Calculated properties

At the TASK level, N on O's site with added H near the interface of amorphous HfO2 on amorphous In3GaZn2O8 (6.4 Å into the amorphous In3GaZn2O8 from interface 1) (remark: one site in one model; shallow levels aren't counted; the passivant doesn't stay bonded at the defect; includes a wider rearrangement of the stack) shows a stable charge state at the VBM of amorphous In3GaZn2O8 of 4 e and an equilibrium defect charge in the n-type limit, EF = EC of amorphous In3GaZn2O8 of 0.00 e.